formula	symmetry	functional	cell volume per atom [A^3/atom]
Zr6CuSi2	P-62m	DFT-PBEsol	19.0